DFT results

Formula  Symmetry  Theory  ηQ(Li)  ⁷Li quadrupolar coupling constant [MHz]
antiperovskite Li3OBr  Pm-3m  r²SCAN+rVV10  0.00  0.595